Relaxed structures from a DFT study of these cases:
- interstitial N in LaSi2 (I41/amd)
- interstitial N next to a vacancy of La in LaSi2 (I41/amd)
- interstitial N next to a vacancy of Si in LaSi2 (I41/amd)

They can include metastable forms and reference structures, such as a clean host or a free molecule. Learned potentials proposed many of the starting structures, and made any amorphous part.

A periodic cell (La71NSi144), relaxed in r2SCAN:
216
Lattice="13.1152 -13.1152 0 -13.1152 -13.1152 0 0 -13.1152 -13.7244" pbc="T T T"
N 8.081 -30.554 -13.687
La -2.177 -28.413 -13.722
La -2.162 -19.694 -13.711
La 2.188 -19.689 -13.718
La 2.185 -15.297 -13.717
Si 0.008 -34.988 -12.553
Si -4.366 -30.601 -12.557
Si 0.013 -30.598 -12.558
Si 4.418 -30.6 -12.559
Si 4.38 -26.252 -12.562
Si 8.765 -26.274 -12.553
Si -8.736 -26.214 -12.561
Si -4.366 -26.217 -12.554
Si 0.003 -26.231 -12.555
Si 4.371 -21.877 -12.557
Si 8.744 -21.887 -12.552
Si -8.723 -21.834 -12.557
Si 4.374 -17.488 -12.559
Si -0.01 -13.146 -12.561
Si -4.361 -21.82 -12.543
Si -0.005 -21.844 -12.55
Si -0.005 -17.46 -12.547
Si -4.106 -17.441 -12.26
Si 0.001 -37.191 -11.477
Si -4.367 -32.799 -11.476
Si 0.01 -32.79 -11.469
Si -8.749 -28.407 -11.479
Si -4.367 -28.409 -11.468
Si 0.009 -28.415 -11.458
Si 4.369 -24.066 -11.465
Si 8.74 -24.089 -11.469
Si -8.736 -24.023 -11.467
Si -4.366 -24.021 -11.46
Si -0.004 -24.042 -11.462
Si 4.373 -19.683 -11.477
Si 0.003 -19.649 -11.461
Si -0.066 -15.299 -11.464
Si 4.395 -28.424 -11.447
Si -8.721 -19.661 -11.448
Si -4.391 -19.647 -11.354
Si -4.366 -15.279 -11.33
La -2.177 -30.6 -10.301
La 2.201 -30.6 -10.293
La -6.554 -26.214 -10.302
La -2.181 -26.227 -10.292
La 2.191 -26.239 -10.293
La 6.541 -26.238 -10.28
La -10.917 -21.851 -10.298
La -2.18 -21.858 -10.277
La 2.184 -21.872 -10.295
La 6.554 -21.878 -10.302
La 10.935 -21.876 -10.304
La -6.558 -21.849 -10.278
La 2.197 -17.485 -10.301
La 6.559 -17.487 -10.315
La -2.181 -13.133 -10.307
La 2.194 -13.105 -10.303
La -6.559 -17.482 -10.187
La -2.12 -17.471 -10.224
Si 0.012 -32.789 -9.135
Si -4.365 -28.408 -9.134
Si 0.008 -28.417 -9.122
Si 4.36 -28.411 -9.106
Si 0.002 -24.051 -9.126
Si 4.366 -24.058 -9.127
Si 8.737 -24.062 -9.132
Si -8.744 -24.036 -9.129
Si -4.371 -24.034 -9.123
Si -8.748 -19.676 -9.109
Si 0.012 -19.681 -9.12
Si 4.361 -19.689 -9.147
Si 8.749 -19.687 -9.145
Si 0.03 -15.291 -9.138
Si 4.368 -15.286 -9.147
Si 0.009 -10.93 -9.141
Si -4.371 -19.68 -9.038
Si -4.381 -15.296 -9.031
Si 6.548 -19.682 -8.078
Si 10.94 -19.681 -8.055
Si 6.554 -15.292 -8.071
Si -2.176 -28.416 -8.029
Si 2.178 -28.419 -8.013
Si 2.182 -24.054 -8.025
Si -6.559 -24.045 -8.027
Si -2.184 -24.047 -8.028
Si 6.548 -24.049 -8.032
Si -10.93 -19.669 -8.021
Si -6.572 -19.683 -7.987
Si -2.172 -19.687 -7.993
Si 2.186 -19.679 -8.037
Si -6.584 -15.284 -7.978
Si -2.168 -15.275 -8.002
Si 2.197 -15.29 -8.032
Si -2.183 -10.936 -8.043
Si 2.189 -10.926 -8.038
La 0 -30.607 -6.853
La -4.368 -26.228 -6.862
La 0 -26.23 -6.853
La 0.002 -21.867 -6.858
La 4.353 -21.873 -6.876
La 8.74 -21.87 -6.88
La 0.006 -17.482 -6.86
La 4.347 -17.488 -6.912
La 8.754 -17.493 -6.908
La 0.006 -13.106 -6.867
La 4.363 -13.1 -6.874
La 0.009 -8.75 -6.875
La 4.357 -26.225 -6.841
La -8.75 -21.863 -6.849
La -4.374 -21.869 -6.836
La -8.752 -17.489 -6.842
La -4.372 -17.485 -6.816
La -4.375 -13.103 -6.838
Si 6.517 -19.702 -5.758
Si -2.171 -28.422 -5.697
Si 2.175 -28.416 -5.673
Si 6.552 -24.051 -5.696
Si -6.557 -24.04 -5.69
Si -2.188 -24.039 -5.694
Si 2.177 -24.048 -5.687
Si -10.931 -19.677 -5.684
Si -6.563 -19.683 -5.659
Si -2.184 -19.68 -5.668
Si 2.171 -19.679 -5.702
Si 10.951 -19.688 -5.728
Si -6.568 -15.291 -5.652
Si -2.182 -15.288 -5.677
Si 2.176 -15.291 -5.699
Si 6.529 -15.277 -5.749
Si -2.185 -10.933 -5.705
Si 2.182 -10.927 -5.699
Si 6.535 -17.492 -4.764
Si -2.181 -26.216 -4.587
Si 2.174 -26.226 -4.577
Si -6.565 -21.869 -4.582
Si -2.183 -21.867 -4.584
Si 2.178 -21.866 -4.598
Si 6.538 -21.874 -4.611
Si -10.943 -17.492 -4.576
Si -6.567 -17.488 -4.577
Si -2.174 -17.486 -4.59
Si 2.193 -17.485 -4.617
Si 10.912 -17.511 -4.591
Si -6.566 -13.106 -4.578
Si -2.18 -13.102 -4.591
Si 2.181 -13.105 -4.599
Si 6.545 -13.101 -4.602
Si -2.176 -8.754 -4.617
Si 2.179 -8.746 -4.594
La 8.718 -19.747 -3.553
La 4.352 -19.684 -3.465
La 4.353 -15.285 -3.462
La 8.727 -15.272 -3.524
La -0.025 -28.418 -3.4
La -4.372 -24.053 -3.417
La -0.003 -24.042 -3.421
La 4.366 -24.037 -3.424
La -8.755 -19.678 -3.419
La -4.371 -19.678 -3.412
La 0.007 -19.676 -3.426
La -8.761 -15.299 -3.413
La -4.368 -15.295 -3.415
La 0.005 -15.294 -3.428
La -4.372 -10.921 -3.425
La 0.002 -10.925 -3.43
La 4.368 -10.934 -3.428
La -0.007 -6.565 -3.431
Si 6.471 -17.478 -2.482
Si 2.196 -21.852 -2.259
Si -2.178 -17.487 -2.256
Si 2.19 -17.484 -2.281
Si 10.9 -17.394 -2.256
Si 10.922 -13.186 -2.264
Si -2.181 -13.108 -2.259
Si 2.195 -13.116 -2.26
Si 6.581 -13.132 -2.262
Si 6.555 -8.753 -2.25
Si -6.556 -8.722 -2.267
Si -2.19 -8.728 -2.273
Si 2.175 -8.747 -2.257
Si -2.183 -21.87 -2.249
Si -6.563 -17.486 -2.246
Si -10.968 -13.113 -2.242
Si -6.56 -13.104 -2.248
Si 2.141 -4.378 -2.24
Si 8.656 -17.571 -1.572
Si -0.041 -26.248 -1.159
Si -4.371 -21.869 -1.16
Si 0.009 -21.855 -1.163
Si 4.384 -21.841 -1.165
Si -8.764 -17.49 -1.167
Si -4.367 -17.487 -1.165
Si 0.012 -17.486 -1.168
Si 4.368 -17.486 -1.197
Si 8.772 -13.198 -1.161
Si -8.759 -13.106 -1.168
Si -4.367 -13.103 -1.164
Si 0.005 -13.113 -1.166
Si 4.392 -13.127 -1.17
Si 4.366 -8.751 -1.166
Si -4.367 -8.706 -1.165
Si -0.01 -8.74 -1.159
Si -0.045 -4.367 -1.15
La 2.197 -24.029 0.001
La -2.177 -19.68 0
La 2.209 -19.662 -0.001
La 6.624 -19.566 -0.013
La 6.621 -15.4 -0.014
La -6.559 -15.294 0.001
La 2.206 -15.306 0.001
La -6.551 -10.906 0.001
La -2.185 -10.912 -0.002
La 2.182 -10.932 0.001
La 6.551 -10.945 0
La 10.928 -10.941 -0.002
La 6.557 -6.566 0

A periodic cell (La72NSi143), relaxed in r2SCAN:
216
Lattice="13.1152 -13.1152 0 -13.1152 -13.1152 0 0 -13.1152 -13.7244" pbc="T T T"
La 6.527 -28.367 -13.694
La 2.184 -24.041 -13.722
La 6.554 -24.041 -13.722
La 2.182 -19.68 -13.708
La -2.185 -15.278 -13.676
La 2.173 -15.3 -13.709
Si 0.007 -34.975 -12.569
Si -4.374 -30.608 -12.568
Si 0.009 -30.605 -12.566
Si 4.405 -30.595 -12.556
Si -8.748 -26.231 -12.555
Si -4.37 -26.237 -12.569
Si 0.005 -26.231 -12.555
Si 8.74 -26.214 -12.552
Si -4.358 -21.858 -12.558
Si 4.369 -21.863 -12.554
Si 8.743 -21.868 -12.563
Si -8.71 -21.846 -12.566
Si 4.358 -17.492 -12.55
Si 0.003 -13.118 -12.551
Si 4.366 -26.22 -12.549
Si -0.005 -21.853 -12.547
Si 0.024 -17.487 -12.527
Si -4.372 -17.31 -12.437
Si -0.001 -37.159 -11.469
Si -4.374 -32.793 -11.471
Si 0.009 -32.79 -11.478
Si -8.75 -28.417 -11.463
Si -4.374 -28.425 -11.475
Si 0.003 -28.419 -11.469
Si 8.745 -24.052 -11.454
Si -8.743 -24.037 -11.47
Si -4.366 -24.047 -11.473
Si 0.003 -24.039 -11.46
Si 4.367 -24.04 -11.451
Si -8.702 -19.664 -11.47
Si 4.368 -19.679 -11.459
Si 4.366 -28.407 -11.45
Si 8.731 -28.339 -11.382
Si 0 -19.66 -11.436
Si -4.357 -19.619 -11.44
Si -0.002 -15.307 -11.445
La -2.183 -30.607 -10.311
La 2.192 -30.601 -10.304
La -6.559 -26.225 -10.303
La -2.185 -26.231 -10.303
La 2.183 -26.228 -10.289
La 6.544 -26.211 -10.273
La -10.917 -21.855 -10.308
La -2.181 -21.854 -10.29
La 2.187 -21.865 -10.284
La 6.556 -21.861 -10.297
La 10.933 -21.861 -10.309
La -6.545 -21.847 -10.305
La -6.564 -17.468 -10.256
La -2.175 -17.471 -10.261
La 2.198 -17.486 -10.267
La 6.554 -17.491 -10.305
La -2.18 -13.099 -10.28
La 2.185 -13.108 -10.291
Si 0.008 -32.787 -9.143
Si -4.374 -28.418 -9.142
Si 0.003 -28.423 -9.135
Si 4.362 -28.411 -9.111
Si -8.741 -24.031 -9.134
Si -4.368 -24.04 -9.138
Si 0 -24.046 -9.125
Si 4.364 -24.041 -9.114
Si 8.743 -24.037 -9.116
Si -8.743 -19.671 -9.135
Si -4.374 -19.668 -9.117
Si 0.011 -19.675 -9.109
Si 4.368 -19.678 -9.126
Si 8.739 -19.672 -9.137
Si -4.376 -15.288 -9.06
Si 0.011 -15.292 -9.111
Si 4.364 -15.289 -9.132
Si 0.004 -10.919 -9.133
Si -2.185 -28.412 -8.053
Si 10.932 -19.686 -8.056
Si 6.547 -15.297 -8.057
Si 2.18 -28.419 -8.027
Si -6.555 -24.042 -8.039
Si -2.186 -24.05 -8.03
Si 2.182 -24.046 -8.018
Si 6.552 -24.037 -8.02
Si -10.928 -19.671 -8.038
Si -6.562 -19.674 -8.025
Si -2.183 -19.676 -8.023
Si 2.192 -19.678 -8.015
Si 6.55 -19.675 -8.038
Si -6.575 -15.288 -8.004
Si -2.175 -15.287 -8.011
Si 2.187 -15.289 -8.025
Si -2.182 -10.919 -8.029
Si 2.184 -10.915 -8.035
La -0.009 -30.607 -6.875
La -4.371 -26.234 -6.88
La -0.006 -26.243 -6.87
La -8.747 -21.853 -6.862
La -4.372 -21.864 -6.861
La 0.001 -21.866 -6.855
La 4.367 -21.86 -6.853
La 8.745 -21.849 -6.866
La -8.75 -17.489 -6.854
La 0.003 -17.484 -6.85
La 4.361 -17.476 -6.875
La 8.742 -17.487 -6.879
La 0.002 -13.1 -6.862
La 4.364 -13.1 -6.871
La 0 -8.733 -6.874
La 4.358 -26.229 -6.849
La -4.375 -17.488 -6.845
La -4.374 -13.104 -6.845
Si -2.191 -28.506 -5.715
Si 2.175 -28.431 -5.691
Si -2.189 -24.076 -5.693
Si 2.177 -24.055 -5.68
Si -6.555 -24.047 -5.701
Si 6.55 -24.043 -5.689
Si -10.935 -19.668 -5.699
Si -6.564 -19.678 -5.69
Si -2.184 -19.678 -5.689
Si 2.19 -19.675 -5.681
Si 6.546 -19.651 -5.705
Si 10.932 -19.587 -5.721
Si -6.57 -15.306 -5.676
Si -2.182 -15.303 -5.682
Si 2.183 -15.289 -5.693
Si 6.545 -15.283 -5.728
Si -2.178 -10.905 -5.697
Si 2.182 -10.91 -5.697
Si -2.188 -26.287 -4.628
Si 2.167 -26.249 -4.593
Si -6.56 -21.863 -4.598
Si -2.186 -21.87 -4.605
Si 2.187 -21.863 -4.59
Si 6.563 -21.854 -4.606
Si -10.938 -17.494 -4.583
Si -6.567 -17.495 -4.588
Si -2.183 -17.492 -4.593
Si 2.193 -17.482 -4.602
Si 6.543 -17.448 -4.638
Si -6.571 -13.122 -4.592
Si -2.177 -13.115 -4.603
Si 2.178 -13.095 -4.605
Si 6.551 -13.114 -4.606
Si -2.182 -8.701 -4.629
Si 2.175 -8.728 -4.595
Si 10.915 -17.49 -4.524
La 8.708 -15.279 -3.467
La -4.366 -10.976 -3.456
La 0.002 -28.433 -3.436
La -4.371 -24.061 -3.433
La -0.009 -24.063 -3.429
La 4.367 -24.05 -3.423
La -8.763 -19.672 -3.428
La -4.375 -19.679 -3.432
La 0.006 -19.675 -3.43
La 4.384 -19.658 -3.428
La 8.733 -19.694 -3.4
La -8.768 -15.313 -3.423
La -4.376 -15.316 -3.429
La 0.009 -15.302 -3.43
La 4.366 -15.271 -3.441
La -0.001 -10.921 -3.43
La 4.367 -10.92 -3.434
La 0.02 -6.558 -3.44
Si -2.188 -21.872 -2.269
Si 2.199 -21.857 -2.256
Si -6.584 -17.496 -2.253
Si -2.181 -17.493 -2.258
Si 2.202 -17.479 -2.268
Si 6.507 -17.363 -2.311
Si 10.923 -13.18 -2.279
Si -10.943 -13.121 -2.257
Si -6.565 -13.132 -2.258
Si -2.178 -13.127 -2.267
Si 2.185 -13.106 -2.267
Si 6.551 -13.097 -2.263
Si -6.518 -8.752 -2.266
Si -2.195 -8.726 -2.284
Si 2.179 -8.743 -2.257
Si 6.554 -8.744 -2.263
Si 2.113 -4.375 -2.241
Si -0.009 -26.237 -1.164
Si -4.373 -21.864 -1.174
Si 0.001 -21.863 -1.178
Si 4.41 -21.845 -1.172
Si -8.798 -17.492 -1.16
Si -4.379 -17.497 -1.178
Si 0.014 -17.489 -1.175
Si 4.371 -17.455 -1.164
Si -4.369 -13.151 -1.179
Si -8.758 -13.125 -1.166
Si 0.005 -13.121 -1.169
Si 4.367 -13.097 -1.164
Si 8.738 -13.126 -1.168
Si -4.353 -8.974 -1.163
Si -0.01 -8.743 -1.161
Si 4.366 -8.743 -1.166
N -4.184 -5.902 -1.16
Si 8.775 -17.3 -1.11
Si -0.097 -4.369 -1.142
La -6.378 -6.486 -0.092
La -2.182 -19.681 -0.008
La 2.203 -19.667 -0.004
La -6.572 -15.314 -0.001
La -2.18 -15.311 -0.005
La 2.191 -15.292 0.001
La -6.564 -10.968 -0.001
La -2.166 -10.964 -0.004
La -10.926 -10.928 -0.004
La 10.927 -10.946 -0.012
La 6.544 -6.561 -0.001
La -2.227 -6.54 -0.028

A periodic cell (La72NSi143), relaxed in r2SCAN:
216
Lattice="13.1152 -13.1152 0 -13.1152 -13.1152 0 0 -13.1152 -13.7244" pbc="T T T"
La 6.554 -28.407 -13.706
La -6.565 -24.048 -13.718
La 2.194 -24.048 -13.718
La -6.566 -19.675 -13.708
La 2.194 -19.675 -13.708
La -2.186 -15.329 -13.701
La 2.189 -15.292 -13.706
Si 0.002 -34.981 -12.57
Si -4.377 -30.599 -12.575
Si 0.005 -30.599 -12.575
Si -8.746 -26.231 -12.551
Si -4.373 -26.217 -12.566
Si 0.002 -26.217 -12.566
Si 4.375 -26.231 -12.551
Si 8.746 -26.247 -12.557
Si 8.742 -21.866 -12.57
Si -0.003 -13.132 -12.557
Si 4.379 -30.598 -12.545
Si -8.744 -21.863 -12.545
Si -4.381 -21.859 -12.52
Si 0.009 -21.859 -12.52
Si 4.372 -21.863 -12.545
Si -4.406 -17.483 -12.514
Si 0.034 -17.483 -12.514
Si 4.365 -17.483 -12.545
Si -0.003 -37.171 -11.475
Si -4.374 -32.789 -11.487
Si 0.002 -32.789 -11.487
Si 4.369 -32.788 -11.456
Si -8.741 -28.413 -11.453
Si -4.373 -28.41 -11.485
Si 0.001 -28.41 -11.485
Si 4.369 -28.413 -11.453
Si 8.747 -24.056 -11.475
Si -8.749 -24.048 -11.453
Si -4.371 -24.038 -11.45
Si -0.001 -24.038 -11.45
Si 4.377 -24.048 -11.453
Si 4.374 -19.673 -11.456
Si -4.381 -19.669 -11.442
Si 0.009 -19.669 -11.442
Si -4.371 -15.309 -11.442
Si -0.001 -15.309 -11.442
La -2.186 -30.597 -10.33
La 2.186 -30.6 -10.304
La -6.56 -26.229 -10.295
La -2.186 -26.223 -10.311
La 2.188 -26.229 -10.295
La 6.557 -26.232 -10.288
La -10.931 -21.865 -10.298
La -6.567 -21.863 -10.274
La -2.186 -21.857 -10.29
La 2.195 -21.863 -10.274
La 6.559 -21.865 -10.298
La 10.929 -21.864 -10.321
La -6.573 -17.485 -10.261
La -2.186 -17.486 -10.281
La 2.202 -17.485 -10.261
La 6.558 -17.484 -10.304
La -2.186 -13.121 -10.295
La 2.186 -13.117 -10.288
Si 0.008 -32.783 -9.155
Si -4.379 -28.411 -9.153
Si 0.008 -28.411 -9.153
Si 8.736 -19.668 -9.155
Si 4.372 -28.413 -9.118
Si 8.736 -24.051 -9.141
Si -8.745 -24.047 -9.117
Si -4.38 -24.045 -9.119
Si 0.009 -24.045 -9.119
Si 4.374 -24.047 -9.117
Si -8.743 -19.674 -9.12
Si -4.384 -19.673 -9.109
Si 0.013 -19.673 -9.109
Si 4.372 -19.674 -9.12
Si -4.379 -15.302 -9.111
Si 0.008 -15.302 -9.111
Si 4.372 -15.298 -9.118
Si 0.008 -10.936 -9.141
Si -2.186 -28.408 -8.087
Si 10.929 -19.677 -8.087
Si -2.186 -10.925 -8.07
Si 2.187 -28.417 -8.036
Si -6.563 -24.051 -8.02
Si -2.186 -24.052 -8.031
Si 2.191 -24.051 -8.02
Si 6.556 -24.045 -8.026
Si -10.924 -19.673 -8.038
Si -6.565 -19.676 -8.011
Si -2.186 -19.674 -8.025
Si 2.193 -19.676 -8.011
Si 6.553 -19.673 -8.038
Si -6.564 -15.297 -8.017
Si -2.186 -15.302 -8.028
Si 2.192 -15.297 -8.017
Si 6.557 -15.302 -8.036
Si 2.188 -10.929 -8.026
La -0.003 -30.603 -6.896
La -4.372 -26.241 -6.877
La 0 -26.241 -6.877
La 4.371 -26.233 -6.852
La -8.745 -21.861 -6.854
La -4.374 -21.867 -6.858
La 0.002 -21.867 -6.858
La 4.374 -21.861 -6.854
La 8.74 -21.847 -6.892
La -8.743 -17.483 -6.854
La -4.375 -17.486 -6.85
La 0.003 -17.486 -6.85
La 4.371 -17.483 -6.854
La 8.747 -17.487 -6.896
La -4.377 -13.113 -6.864
La 0.005 -13.113 -6.864
La 4.372 -13.118 -6.852
La 0.003 -8.732 -6.892
Si -2.186 -28.473 -5.756
Si 10.929 -19.609 -5.771
Si 2.182 -28.429 -5.699
Si -6.554 -24.06 -5.685
Si -2.186 -24.084 -5.694
Si 2.182 -24.06 -5.685
Si 6.564 -24.028 -5.687
Si -10.936 -19.66 -5.709
Si -6.563 -19.673 -5.679
Si -2.186 -19.677 -5.69
Si 2.191 -19.673 -5.679
Si 6.565 -19.66 -5.709
Si -6.561 -15.298 -5.683
Si -2.186 -15.29 -5.692
Si 2.189 -15.298 -5.683
Si 6.561 -15.314 -5.699
Si -2.186 -10.948 -5.742
Si 2.179 -10.913 -5.687
Si -2.186 -8.816 -4.726
Si -2.186 -26.286 -4.627
Si 2.174 -26.253 -4.597
Si -6.557 -21.866 -4.597
Si -2.186 -21.877 -4.607
Si 2.186 -21.866 -4.597
Si 6.576 -21.834 -4.598
Si -10.936 -17.487 -4.592
Si -6.561 -17.484 -4.59
Si -2.186 -17.481 -4.6
Si 2.189 -17.484 -4.59
Si 6.564 -17.487 -4.592
Si 10.929 -17.43 -4.613
Si -6.555 -13.105 -4.596
Si -2.186 -13.109 -4.602
Si 2.183 -13.105 -4.596
Si 6.569 -13.138 -4.597
Si 2.167 -8.719 -4.598
La 0.01 -28.434 -3.447
La -4.367 -24.068 -3.432
La -0.004 -24.068 -3.432
La 4.367 -24.048 -3.429
La -8.749 -19.668 -3.426
La -4.376 -19.676 -3.433
La 0.005 -19.676 -3.433
La 4.378 -19.668 -3.426
La 8.813 -19.637 -3.382
La -8.755 -15.302 -3.427
La -4.375 -15.294 -3.43
La 0.003 -15.294 -3.43
La 4.384 -15.302 -3.427
La 8.733 -15.319 -3.447
La -4.364 -10.905 -3.432
La -0.008 -10.905 -3.432
La 4.376 -10.933 -3.429
La -0.07 -6.521 -3.382
N -2.186 -6.982 -2.39
Si -2.186 -21.874 -2.27
Si 2.192 -21.863 -2.264
Si 6.525 -21.864 -2.263
Si -6.579 -17.485 -2.257
Si -2.186 -17.485 -2.265
Si 2.208 -17.485 -2.257
Si 10.929 -13.199 -2.278
Si -10.935 -13.122 -2.26
Si -6.562 -13.112 -2.261
Si -2.186 -13.082 -2.265
Si 2.191 -13.112 -2.261
Si 6.564 -13.122 -2.26
Si -2.186 -8.727 -2.324
Si 2.218 -8.749 -2.263
Si 6.551 -8.748 -2.264
Si 6.59 -17.482 -2.25
Si 2.153 -4.367 -2.25
Si -0.004 -26.247 -1.168
Si -4.376 -21.868 -1.179
Si 0.004 -21.868 -1.179
Si 4.37 -21.863 -1.157
Si -8.781 -17.485 -1.156
Si -4.377 -17.485 -1.183
Si 0.006 -17.485 -1.183
Si 4.409 -17.485 -1.156
Si -8.751 -13.116 -1.165
Si -4.373 -13.105 -1.176
Si 0.001 -13.105 -1.176
Si 4.379 -13.116 -1.165
Si 8.748 -13.132 -1.168
Si 4.374 -8.748 -1.157
Si 8.758 -17.442 -1.119
Si -4.45 -8.796 -1.119
Si 0.078 -8.796 -1.119
Si -0.015 -4.327 -1.119
La -2.186 -6.497 -0.072
La -2.186 -19.677 -0.018
La 2.197 -19.672 -0.003
La -6.57 -15.3 -0.004
La -2.186 -15.288 -0.018
La 2.199 -15.3 -0.004
La 10.929 -10.956 -0.02
La -10.928 -10.937 -0.002
La -2.186 -10.871 -0.017
La 6.556 -10.937 -0.002
La 6.546 -6.556 -0.003
